First-principles data

Formula & Space group & Method & Remark & ΔE$_{mix}$ vs. Pm NbSnS$_{3}$Se and Pm NbSnTe$_{3}$Se [meV per atom] \\
\hline
Sn$_{2}$Nb$_{2}$Te$_{3}$S$_{3}$Se$_{2}$ & Cm, #8 & PET-OMat-S (machine-learned potential) & doubtful: it includes the strain energy of another functional's geometry & 1.889 \\
NbSnTeS2Se & Cm & HSE06+D3(BJ) & doubtful: it includes the strain energy of another functional's geometry & 39.17 \\
NbSnTe2SSe & Pm & DFT-LDA & doubtful: it includes the strain energy of another functional's geometry & 5.464 \\